Calculated properties

- gas-phase reaction TaH5 + NH3 → TaH4(NH2) + H2: ωB97M(2)//ωB97M-V (remark: not checked against measurements; the reactants first form a complex; the barrier from the reactants' complex may be much higher) enthalpy of activation at 298 K (one step, relative to separated reactants) -40.6 kJ/mol
- gas-phase reaction TiI4 + NH3 → TiI3(NH2) + HI: r2SCAN-D4//PBE0-D3(BJ) (remark: not checked against measurements; the saddle lies below the separated products; the barrier from the reactants' complex may be much higher) enthalpy of activation at 298 K (one step, relative to separated reactants) 49.8 kJ/mol